Calculated properties

The (010) surface of Mg5NbRh4 in Cmmm was studied in learned potential, on a structure that it relaxed and DFT didn't, where its CO adsorption energy from a machine learning potential (structure relaxed with that potential, not DFT) equals -0.22 eV.
the half-Heusler ZrRuSb (110) surface was studied in learned potential, on a structure that it relaxed and DFT didn't, where its CO adsorption energy from a machine learning potential (structure relaxed with that potential, not DFT) equals -2.35 eV.
The (10-10) surface of Pt2SnGe2 in P63/mmc was studied in learned potential, on a structure that it relaxed and DFT didn't, where its CO adsorption energy from a machine learning potential (structure relaxed with that potential, not DFT) equals -0.51 eV.
The (10-12) surface of Ti3Ga2N2 in P-3m1 was studied in learned potential, on a structure that it relaxed and DFT didn't, where its CO adsorption energy from a machine learning potential (structure relaxed with that potential, not DFT) equals -0.94 eV.